First-principles data

compound & system & theory & remark & EB(F 1s) (adsorbate-free surface E_vac = 0, calibrated to one experimental line) [eV] \\
\hline
bare α-Al2O3(0001) & F atom (bonded to Si, and to Al of the surface; F-Si 1.74 Å, F-surface Al 1.84 Å) of intact adsorbed SiF4, coverage 0.73 per nm² & HSE06 ΔSCF on r2SCAN+rVV10 geometries & its lab check passed, but had no case like this; partly dissociated, with a bond stretched by over 18%; a bond of the surface opens & 692.64 \\